K$_{3}$Hg$_{2}$Sc$_{3}$O$_{8}$ in P$\bar{1}$, triclinic by r2SCAN -> ρ$_{calc}$ 5.36 g cm⁻³, E$_{hull}$ (compound itself excluded from the hull) 27 meV/atom, cohesive energy of the solid 4.76 eV per atom